Task: estimate the rev-vdW-DF2 result for one Ir dopant at a first-layer Ru lattice site of the Ru(0001) slab.
Answer: vertical offset of Ir above the highest atoms of the clean substrate 0.03 Å, Ir offset from the lattice site 0.03 Å, nearest-neighbor Ir–Ru distance 2.62 Å, partial charge on Ir from Bader analysis -0.40 e and maximum host-atom displacement 0.01 Å